First-principles data

Crystal, Symmetry, Method, Remark, Net magnetic moment [μB per atom]
Mg16Ge7Si8CN32, Cm, r2SCANh, -, 0.00
KErTe2, R-3m, r2SCAN+rVV10, 4f moments left out, 0.00